## gamma-Si3N4 (space group Fd-3m)
DFT-LDA results
relative energy E_rel (reference: P63/m structure): 18.73 meV/atom